Computed values

1. Ca1 Cl1 Cs2 I3 (space group Immm): DFT-PBEsol bulk modulus 15 GPa
2. In1 K2 O4 Sc1 (space group P2/m): DFT-r2SCAN (remark: without LO-TO splitting) highest zone-center phonon 523 cm⁻¹
3. Rb5NaC2O6F2 (space group Pm): HISS+SOC calculated smallest direct gap 5.739 eV
4. HfMoN2 (space group Pmma): mBEEF density of states within about 0.2 eV of the Fermi level 0.242 states/eV per atom
5. Al6 Hf1 Ti1 (space group P-6m2): DFT-r2SCAN volume 16 Å³ per atom
6. B4 Ti1 Y1 (space group Pmmm), 1 + 1 superlattice: DFT-PBEsol bulk modulus 207 GPa
7. Al1 As2 Ga3 P2 (space group R3m), +1% biaxial strain in the (11-20) plane: DFT-PBEsol energy relative to the unstrained cell 2.187 meV/atom, mean in-plane stress, positive in tension 1.619 GPa
8. Cu1 Fe1 O1 (space group P4/nmm): DFT-PBEsol (remark: not the ground state; doubtful) bulk modulus 87 GPa